Calculated properties

Formula, Space group, Theory, Result
rhenium aluminum germanide (ReAlGe), P4/nmm, PET-OMAD-S (machine-learned potential), shear modulus (VRH average) 135.2 GPa; Young's modulus E in the Hill approximation 327.7 GPa; elastic stiffness constant C11 334.9 GPa; elastic stiffness constant C12 124.2 GPa; elastic stiffness constant C13 106.8 GPa; elastic stiffness constant C33 363.9 GPa
Cd3Zn4O7, R3m, SevenNet-l3i5 (machine-learned potential), shear modulus (VRH average) 25.54 GPa; Young's modulus E in the Hill approximation 71.27 GPa; elastic stiffness constant C11 150.8 GPa; elastic stiffness constant C12 86.30 GPa; elastic stiffness constant C13 87.28 GPa; elastic stiffness constant C33 208.6 GPa
IrCu3 intermetallic, Pmm2, PET-MAD-S 1.6 (machine-learned potential), shear modulus (VRH average) 50.80 GPa; Young's modulus E in the Hill approximation 139.6 GPa; Poisson's ratio (Hill) 0.374; longitudinal wave velocity of the polycrystalline aggregate 4.425 km s⁻¹; shear sound speed (polycrystalline) 1.987 km s⁻¹; Debye temperature (elastic) 288.6 K
Zn2MgAl2 intermetallic, I4/mmm, PET-MAD-S 1.6 (machine-learned potential), shear modulus (VRH average) 26.47 GPa; Young's modulus E in the Hill approximation 70.70 GPa; elastic stiffness constant C11 93.57 GPa; elastic stiffness constant C12 73.40 GPa; elastic stiffness constant C13 38.11 GPa; elastic stiffness constant C33 161.1 GPa